Simulation summary

[r2SCAN+U] MnMoO4 (manganese(II) molybdate) [C2/c]: maximum on-site magnetic moment = 4.17 μ_B, spontaneous magnetization = 0.17 T, energy advantage of parallel spin alignment over the best alternative arrangement = -4.9 meV per magnetic atom
[r2SCAN] zirconium tungsten oxide ZrWO4 [P2/c]: maximum on-site magnetic moment = 0.78 μ_B, spontaneous magnetization = 0.00 T, energy advantage of parallel spin alignment over the best alternative arrangement = -6 meV per magnetic atom